Computed values

According to HSE06-D3(BJ)//r2SCAN+rVV10, the etch step *AlCl + HCl(g) → *AlCl-Cl + H (on 1 Cl) (HCl splitting its H-Cl bond; once the site has reacted with 1 HCl) on pristine amorphous Al2O3 (one Al whose initial neighbour distances are O 1.71, O 1.79, O 1.82, Cl 2.11 Å, in a 1.11 nm² cell) (remark: not checked against measurements; one patch of a glass that a learned potential made; other bonds change too) has an energy of the same dissociation from the separated reactants to its lowest product found, which may be bonded otherwise than in the equation of -1.01 eV.
At the rev-vdW-DF2 level, the reaction Ru(Me-amd)2(CO)2(g) + 1/2 SiH(CH3)3(g) → Ru(s) + 1/2 Si(CH3)3(N(C(CH3)(NCH3))(CH3))(g) + 2 CH3NHCHCH2(g) + 2 CO(g) + 1/2 N2(g) (Me-amd: N,N'-dimethylacetamidinate) (remark: this method missed its lab check, putting depositions too far uphill) shows a thermodynamic driving force as ΔG of reaction at 200 °C, each gas at 1 bar of -0.11 eV.
According to LAK on r2SCAN geometries, InGaZnO4 (space group R3m) doped with 1.4×10²¹ cm⁻³ As on 11.1% of the In sites (host crystal with unmixed Ga and Zn layers at its undoped r2SCAN lattice constants, regularly spaced neutral dopants on sites with mirror symmetry only, without spin-orbit effects) (remark: not checked against measurements; another form is close in energy, and other methods may prefer it) has a theoretical gap between occupied and unoccupied bands of the doped supercell at the sampled k-points of 1.450 eV.
According to rev-vdW-DF2, Al(CH2CHCH2)(CH3)/Ni2Al3(10-11) (Al-terminated) has a total net Bader charge summed over the adsorbate atoms of -1.75 e, a work function shift on adsorption at 1 adsorbate per 1.21 nm² of 0.07 eV and a highest-frequency harmonic mode of the adsorbate of 3007 cm⁻¹.
At the r2SCAN+rVV10 level, the reaction B-N + CH3OH → B-OCH3 + H-N of one molecule with one B-N bond in amorphous SiBCN (hydrogen content 8 at.%, cell composition Si28B24N54C8H10) (at a 1.43 Å bond chosen as representative, where the B under attack is bound to 2 N and 1 C and the departing N to 2 B and 1 Si, that N having back bonds at 107° and 120° to the bond) (remark: this method missed its lab check on reaction energies; the glass is a bond-switching model; other bonds change too; this glass's gap and easiest reactions may be those of defects; the attacked bond doesn't fully break) shows a reaction free energy ΔG (T = 25 °C, p = 1 bar for each gas) of 0.40 eV, a reaction free energy ΔG (T = 400 °C, p = 1 bar for each gas) of 1.19 eV and a reaction free energy ΔG (T = 900 °C, p = 1 bar for each gas) of 2.20 eV.
At the harmonic transition-state theory on RPBE//rev-vdW-DF2 level, the reaction Rh(CH2CHCHCH2)(Cp)* → Rh(CH2CHCHCH2)* + (Cp)* on Rh(111) precovered with 10.2 O per nm² (periodic surface cell of 1.57 square nanometres) (remark: an adsorbate's ring lies on the surface, and has nearly left its metal; the saddle has no imaginary mode on a rigid slab; may be too fast, as any rise to the separated fragments isn't counted; the reactant is unbound in this method, so this means little) shows a 200 °C forward rate constant, log10(k/s⁻¹) of 13.0, a 300 °C forward rate constant, log10(k/s⁻¹) of 13.1 and a 400 °C forward rate constant, log10(k/s⁻¹) of 13.1.
According to PBEsol ΔSCF on r2SCAN+rVV10 geometries, an N atom (bonded to 2 C and Sn, and to Hf of the surface; one of 2 alike) of intact adsorbed Sn(NMe2)4 on OH-terminated m-HfO2(-111) (terminal OH: 2.3 nm⁻², bridging OH: 2.3 nm⁻²) (areal coverage of 0.76 per square nanometer) (remark: its lab check passed, but had no case like this; at best metastable, as a reacted form is lower) has a N 1s BE (vs. E_vac of the adsorbate-free surface, one-point calibration to experiment) of 403.33 eV.
According to HSE06 ΔSCF on r2SCAN geometries, an O atom (neighbours Ga at 1.83 Å (which has 4 O), In at 2.07 Å (6 O), In at 2.17 Å (4 O), In at 2.37 Å (6 O); 3.84 Å from the defect) at an O vacancy holding one H (charge -1; as H on metal; the missing O was bonded to 2 In and 2 Zn; nearest metals Zn at 1.7 Å, Zn at 2.0 Å, In at 2.3 Å, In at 2.4 Å and Ga at 3.5 Å) in non-crystalline In–Ga–Zn oxide with [In]:[Ga]:[Zn] = 5:1:3 (remark: not checked against measurements; a learned potential made the glass; it may ionize in a larger cell; metals trap two of the electrons, and in HSE06 such forms are almost never as stable as charge +1; without the cell's charged background, about 0.2 eV higher per unit of positive charge) has an O 1s binding energy relative to the average for oxygen in the defect-free film of 0.02 eV.
According to r2SCAN on r2SCAN+rVV10 geometries, reacted SiHCl3 (split into Cl2HSi (on O) and Cl (on In)) on bare (111) surface of cubic bixbyite In2O3 (areal coverage of 0.56 per square nanometer) (remark: other products may be lower) has a change in vacuum level on adsorption (after minus before) of 0.03 eV.
According to r2SCAN+rVV10 on r2SCAN geometries, (100) cleavage with Te replacing Mo atoms at the fracture plane in Mo (No. 229) (2.52 Te atoms/nm² (1 per 4 primitive surface cells), charge-neutral supercell, cleaved between atomic layers 1.58 Å apart) (remark: the same calculation in r2SCAN missed its lab check; r2SCAN probably overstates the clean faces' magnetism) has a relaxed ΔW_sep per Te atom (bulk-to-surface E_seg, negative if embrittling) of -3.65 eV and a relaxed (W_sep − W_sep,pure)/W_sep,pure of -19.6 %.
According to binary-encounter-Bethe (BEB) theory on Hartree-Fock orbitals with an ωB97M-V threshold, gaseous Cr(C2H4)(CO)4 (name: tetracarbonyl(ethylene)chromium) (remark: not checked against measurements) has a peak electron-impact TICS of 18.6 Å² and a peak position of the electron-impact ionization cross section of 93 eV.
At the optB86b-vdW on r2SCAN geometries level, Ga in solid solution in NiSi2 (No. 225) (chemical-potential range limited by precipitation of the pure elements or by vacancies forming spontaneously, without other compounds as competing phases) (remark: the same calculation in r2SCAN missed its lab check; this route is in doubt) shows a Q (V_Si mechanism, equilibrium, Ni-rich, from the most stable site) of 1.32 eV and an equilibrium activation energy for diffusion by the Si vacancy mechanism, relative to its most stable site (Si-rich limit) of 1.81 eV.
According to LAK on r2SCAN geometries, an O atom (bonded to 3 Ga; 2.25 Å from the defect) at interstitial H (charge -1; as a hydroxyl; nearest metals Ga at 2.4 Å, Zn at 2.5 Å, Zn at 2.7 Å, Ga at 3.2 Å and Ga at 3.2 Å) in amorphous GaZnO_x (Ga/Zn = 2/1) (remark: such values missed their lab check; a learned potential made the glass; metals trap two of the electrons) has a ¹⁷O QCC (C_Q) of 5.46 MHz.
According to harmonic transition-state theory on rev-vdW-DF2, the reaction SiH2I2* → SiH2I* + I* on Si-terminated NbSi2(10-12) precovered with 7.8 CH3 per nm² (1.53 nm² cell) (remark: this method missed its lab check on clean surfaces' barriers; the surface itself rearranges; an adsorbed state may be short-lived; it may split as it lands; the saddle has no imaginary mode on a rigid slab; the layer rearranges into a higher form than its reference, and a lower one may exist; may include a further rebuilding of the surface; an earlier saddle may be higher) has a 200 °C forward rate constant, log10(k/s⁻¹) of 2.5, a 300 °C forward rate constant, log10(k/s⁻¹) of 4.1 and a 400 °C forward rate constant, log10(k/s⁻¹) of 5.2.
At the HSE06 level, Hg replacing Ti in rutile (TiO2) (charge -1, spin 1/2, about Ci symmetry, nucleus: Ti with 6 O at 1.83 to 2.00 Å, 3.0 Å from the atom with the most spin, mean of 2 alike) (remark: this charge is never the stable one) shows a d-orbital spin population in the atom's PAW sphere of -0.011 electrons.
According to HSE06, Re replacing Ga in wurtzite GaN (No. 186) (charge +2, spin 1, about C3v symmetry, nucleus: Ga with 4 N at 1.93 to 2.03 Å, 3.27 Å from the atom with the most spin, mean of 3 alike) (remark: the isotropic part lacks core polarization) has a ⁶⁹Ga isotropic hyperfine coupling of 28.3 MHz and a ⁶⁹Ga anisotropic hyperfine parameter b (A∥ = a + 2b) of 3.16 MHz.
At the r2SCAN+rVV10 level, the reaction Ge-O + HCl → Ge-Cl + H-O of one molecule with one Ge-O bond in amorphous GeO2 (at one 1.75 Å bond picked as typical, with the attacked Ge bonded to 4 O, and the leaving O to 2 Ge at an angle of 126° to the bond, before the molecule comes) (remark: a learned potential made the glass) shows an attacked-Ge Bader charge of 2.52 e and a net Bader charge on the departing O of -1.23 e.
At the PBE0-D3(BJ)/SMD//B3LYP-D4 level, Si–Si bond scission by NH2O⁻ in water for the silicon model cluster SiH2(OH)–SiH3 (extra explicit waters: 3, etchant: 1 M, mechanism: associative) (remark: this method missed its lab check) shows a Gibbs free energy of the reactant complex relative to the separated reactants at 25 °C of -19.0 kJ/mol, a Gibbs free energy change at 25 °C from the separated reactants to transition state 1 (Si-O bond-forming step) of 12.7 kJ/mol, a ΔG of the first intermediate (adduct) vs. separated reactants at 25 °C of -8.6 kJ/mol, a Gibbs energy change from the separated reactants to transition state 2 (Si–Si bond scission) at 25 °C of 20.8 kJ/mol, a Gibbs free energy of the second intermediate (bond cleaved, new group on the central atom) relative to the separated reactants at 25 °C of -4.2 kJ/mol and a ΔG(TS3, H transfer) vs. separated reactants at 25 °C of -1.1 kJ/mol.
At the ωB97X-D3(BJ) level, the transition state of the gas-phase ligand exchange MoO2(acac)2 + SiH2I2 → MoO2(acac)I + SiH2IOC(CH3)(CHC(CH3)(O)) (singlet path; acac: acetylacetonate) shows an abs(ν_imag) of 23 cm⁻¹ and a sum of Hirshfeld atomic charges Σq over the fragment from reactant 1 of 0.43 e.
At the LC-ωPBE-D3(BJ)/SMD//B3LYP-D4 level, the aqueous Si(GeH3)(OH)2-GeH3 + HF reaction (Si–Ge cleavage, SiGe cluster model) (1 explicit waters beyond the reactants, c(etchant) = 1 mol/L, associative) (remark: this method missed its lab check; the change with temperature is unreliable; ωB97M-V's barriers for Ge and SiGe are far above those from measured etch rates) shows a base-10 logarithm of the per-bond Eyring rate in s⁻¹ at 80 °C and an etchant concentration of 1 mol L⁻¹ of -2.2.
According to ωB97M-V/SMD//B3LYP-D4, the aqueous cleavage of the Sn-O bond of Sn(OH)3-OSn(OH)3 (a cluster model of SnO2) by H3PO4 (no further explicit waters, etchant at 1 mol/L, a path on which the metal first binds the new group) (remark: this method missed its lab check; includes the metal's uptake of water; the metal may hold too few waters; forms with a further bridge, which can be much lower, were left out) has a Gibbs free energy of the reactant complex relative to the separated reactants at 25 °C of -9.9 kJ/mol, a Gibbs free energy of the first transition state (Sn-O bond formation and H transfer) relative to the separated reactants at 25 °C of -7.2 kJ/mol, a Gibbs free energy of the first intermediate (bond intact, new non-water ligand on the metal) relative to the separated reactants at 25 °C of -52.8 kJ/mol, a Gibbs energy change from the separated reactants to transition state 2 (formation of the Sn–O bond accompanied by hydrogen transfer) at 25 °C of -8.4 kJ/mol, a relative free energy of the bond-intact second intermediate bearing a new non-aqua ligand on the metal (25 °C, sum of isolated reactants set to zero) of -46.5 kJ/mol and a Gibbs free energy change from the isolated reactants to transition state 3 (tin–oxygen bond scission) at 25 °C of -31.8 kJ/mol.
According to rev-vdW-DF2, SiH3N(CH3)2 adsorbed on the Si-terminated (111) face of C54-type TiSi2 after preadsorption of 5.9 I atoms per nm² (periodic surface cell of 1.36 square nanometres) (remark: an adsorbed state may be short-lived; the layer has a lower arrangement that the search missed) has an adsorbate C–N bond length of 1.45 Å, an adsorbate N–Si bond length of 1.72 Å and a longest Si-H bond length in the adsorbate of 1.54 Å.
At the r2SCAN+rVV10 level, the reaction Ge-Ge + CH3OH → Ge-OCH3 + H-Ge of one molecule with one Ge-Ge bond in amorphous GeSe (at one 2.72 Å bond picked as typical, with the attacked Ge bonded to 2 Se and 1 Ge, and the leaving Ge to 2 Se and 2 Ge at angles of 114°, 115° and 127° to the bond) (remark: a learned potential made the glass; includes a lasting rearrangement of the glass) shows a zero-point energy correction to the pre-reaction complex energy (relative to the free gas and the empty glass) of 0.07 eV, a zero-point energy (ZPE) contribution to the transition state energy, referenced to the isolated molecule and the empty glass of -0.08 eV and a zero-point vibrational energy correction to the reaction energy (isolated molecule and bare glass as reactants) of -0.04 eV.
At the LAK on r2SCAN geometries level, the 90 O atoms in amorphous InZnO_x (In/Zn = 1/1) (quenched structure 7, no defects) (remark: such values missed their lab check; a learned potential made the glass) shows an all-site mean magnitude of C_Q (e²qQ/h) for ¹⁷O of 2.71 MHz, an average magnitude of C_Q(¹⁷O) for the 21 O atoms bonded to 3 metals of 4.23 MHz and an average magnitude of C_Q(¹⁷O) for the 69 O atoms bonded to 4 metals of 2.25 MHz.
At the r2SCAN+rVV10 level, a short-circuited metal-insulator-metal stack (metal: Pt(111), insulator: wurtzite Al0.67Sc0.33N(0001)) (8 cation planes thick, ordered alloy with zigzag chains of the rarer cation, fcc Pt strained to fit the film, abrupt single-domain model, polarized from bottom to top, with one N vacancy in the layer of cation plane 5 from the bottom, one per 55 Å², neutral cell, planes counted from the interface that the polarization points away from) (remark: not checked against measurements) shows a polar cation–anion off-centring along the film normal in cation layer 7 of 0.56 Å and a polar cation–anion off-centring along the film normal in cation layer 8 of 0.61 Å.
According to PBEsol, wurtzite-type AlN containing Si at 6.25% of cation sites and charge-balancing cation vacancies at 2.08% of cation sites ((0001) thin film, -2% epitaxial strain, one Al44Si3N48 SQS supercell, lowest unconstrained path found for ferroelectric switching of 48 f.u.) (remark: not checked against measurements) has a ferroelectric switching barrier of 78.3 meV per formula unit.
At the PBEsol on r2SCAN+rVV10 geometries level, In/P co-substituted rutile TiO2 (1 In and 1 P per 16 f.u., each replacing one Ti) (most stable ordering identified (Cm), optimized at zero stress, undistorted rutile axes labeled so that a ≤ b) (remark: not checked against measurements) shows an average BEC of Ti along a of 5.89 e, an average Born dynamical charge of Ti along b of 5.89 e, a Born effective charge along c averaged over all Ti ions of 7.40 e, an average BEC of P along a of 5.52 e, an average Born dynamical charge of P along b of 5.52 e and a Born effective charge along c averaged over all P ions of 5.53 e.
According to LAK ΔSCF on r2SCAN geometries, a Zn atom (with a share of the trapped electrons; neighbours O at 1.97, 2.00 and 2.00 Å; nearest metal Zn at 2.35 Å; 4.81 Å from the defect) at interstitial H (charge -1; as a hydroxyl; nearest metals Zn at 2.4 Å, Zn at 2.5 Å, Zn at 2.6 Å, Zn at 2.6 Å and Zn at 2.8 Å) in amorphous Ga-Zn oxide (Ga:Zn = 1:5) (remark: not checked against measurements; a learned potential made the glass; it may ionize in a larger cell; metals trap two of the electrons, and in HSE06 such forms are almost never as stable as charge +1; includes a lasting rearrangement of the glass; without the cell's charged background, about 0.2 eV higher per unit of positive charge) has a Zn 2p binding energy relative to the average for zinc in the defect-free film of -0.38 eV.
According to r2SCAN, gallium interstitial in amorphous LaAlO3 (in the 0 charge state, mean over the most stable site of each cell) (remark: a learned potential made the glass; charge or spin leaves the guest in some cells) has a Bader partial charge of gallium of 0.48 e and a net spin magnetization of 1 Bohr magnetons.
According to r2SCAN-D4/SMD//B3LYP-D4, the aqueous cleavage of the Si-O bond of Si(CH3)F2-OSiH3 (a cluster model of a low-k organosilicate) by water (3 further explicit waters, in pure water, associative path) (remark: this method missed its lab check; the change with temperature is unreliable) has a log10 of the reaction rate per bond in 1/s from the Eyring equation for pure water at 80 °C of 2.5 and a log10 of the reaction rate per bond in 1/s from the Eyring equation for pure water at 160 °C of 2.8.
According to ωB97M-V/C-PCM//B3LYP-D4, the oxidation of the Si-C bond in Si(OH)2F-CH3 (a low-k organosilicate cluster model) by peroxyacetic acid in aqueous solution (explicit solvation by 3 extra waters, 1 molar etchant, oxidation in more than one elementary step) (remark: this method missed its lab check; the change with temperature is unreliable; B3LYP-D4 and ωB97M-V disagree, so the saddle may be misplaced; probably too high, as this functional overestimates saddles with a long O-O bond) has a base-10 logarithm of the per-bond Eyring rate in s⁻¹ at 80 °C and an etchant concentration of 1 mol L⁻¹ of -12.5.
At the spin-polarized r2SCAN+rVV10 on geometries relaxed without spin level, a shorted capacitor of polar (Pca21) Hf0.5Zr0.5O2 (111) between Rh(111) electrodes (6 cation planes thick, ordered alloy, fcc Rh strained to fit the film, abrupt single-domain model, polarization counted from cubic fluorite, with 1 O added for each outermost cation at its top interface) (remark: not checked against measurements) shows a ΔE (P_up state minus P_down state) of -0.62 J/m^2.